First-principles data

We ran r2SCAN on the (110) surface plane of two-layer pseudowollastonite (calcium metasilicate) (outermost layer a half layer of CaO2, subsurface O, CaSiO, O, O, CaSi and 2 O) and found that its specific surface energy is 0.96 J/m^2.
We ran r2SCAN on the (010) surface plane of Ta3ZnN (space group #63) (outermost layer Zn, subsurface 2 Ta) and found that its specific surface energy is 2.64 J/m^2.
When the (201) surface plane of PdAu4 (space group #12) (outermost layer PdAu4, subsurface PdAu4) is calculated with r2SCAN, the specific surface energy is 0.95 J/m^2.
When the (011) surface of NaCuZr2F11 (space group P-1) (ending in half a plane of F over 2 F) is calculated with r2SCAN, the specific surface energy is 0.36 J/m^2.
We ran r2SCAN on the (10-10) surface plane of TiTaGeC (space group #186) (outermost layer Ge (out of TiTaGe), subsurface TiTa (out of TiTaGe) and 2 C) and found that its specific surface energy is 1.79 J/m^2.
We ran r2SCAN on the (101) surface of BaAg2Ge2 (space group I4/mmm) (ending in half a plane of Ba over Ag) and found that its specific surface energy is 0.79 J/m^2.
When the (001) surface plane of YPdPt2 (space group #123) (outermost layer a half layer of Pt, subsurface YPd) is calculated with r2SCAN, the specific surface energy is 2.07 J/m^2.
We ran r2SCAN on the (111) surface plane of B2 AuZn (space group #221) (outermost layer a half layer of Au, subsurface Zn) and found that its specific surface energy is 0.95 J/m^2.
We ran r2SCAN on the (201) surface plane of Ba2CuSi2O7 (space group #113) (outermost layer O (out of SiO), subsurface a half layer of O, a half layer of O, SiO, Si (out of SiO) and 2 Ba) and found that its specific surface energy is 0.80 J/m^2.
When the (10-11) surface plane of Ti4CrC5 (space group #166) (outermost layer a half layer of C, subsurface Ti, C, Ti, C and Cr) is calculated with r2SCAN, the specific surface energy is 3.30 J/m^2.
When the (100) surface plane of SrSbF5 (space group #57) (outermost layer 2 F, subsurface Sb) is calculated with r2SCAN, the specific surface energy is 0.31 J/m^2.
When the (011) surface plane of Ba4Fe3Se10 (space group #14) (outermost layer Ba, subsurface Se) is calculated with r2SCAN+rVV10, the specific surface energy is 0.53 J/m^2.
We ran r2SCAN+rVV10 on the (010) surface plane of uranyl hydroxide (space group #64) (outermost layer OH, subsurface O) and found that its specific surface energy is 0.41 J/m^2.
When the (130) surface plane of Sr2ZnAsP (space group #36) (outermost layer Sr, subsurface Zn) is calculated with r2SCAN+rVV10, the specific surface energy is 0.81 J/m^2.
When the (210) surface plane of SmRhZn (space group #62) (outermost layer Rh, subsurface Sm) is calculated with r2SCAN, the specific surface energy is 1.14 J/m^2.
When the (100) surface of Y2CdGe2 (space group P4/mbm) (ending in half a plane of Cd over Ge) is calculated with r2SCAN, the specific surface energy is 1.14 J/m^2.
When the (001) surface of SrIrSi (space group P4/nmm) (ending in Sr over Si) is calculated with r2SCAN+rVV10, the specific surface energy is 0.42 J/m^2.
When the (101) surface plane of NdNi2Si2 (space group #139) (outermost layer Si, subsurface Ni) is calculated with r2SCAN, the specific surface energy is 1.70 J/m^2.
We ran r2SCAN on the (100) surface of Co2HfAl (space group Fm-3m) (ending in half a plane of Co over HfAl) and found that its specific surface energy is 2.78 J/m^2.
We ran r2SCAN+rVV10 on the (10-11) surface plane of BiSb2Te4 (space group #166) (outermost layer Sb, subsurface Te) and found that its specific surface energy is 0.33 J/m^2.
When the (110) surface of PdSeO4 (space group C2/c) (ending in half a plane of Pd over 2 O) is calculated with r2SCAN, the specific surface energy is 0.39 J/m^2.
We ran r2SCAN on the (100) surface plane of Ba2V2Te2O11 (space group #11) (outermost layer 2 O, subsurface 2 Ba) and found that its specific surface energy is 0.53 J/m^2.
When the (100) surface plane of Mg5ZrPd6 (space group #71) (outermost layer Mg5ZrPd6, subsurface Mg5ZrPd6) is calculated with r2SCAN, the specific surface energy is 1.22 J/m^2.
When the (001) surface of rorisite (CaClF) (space group P4/nmm) (ending in Cl over Ca) is calculated with r2SCAN, the specific surface energy is 0.15 J/m^2.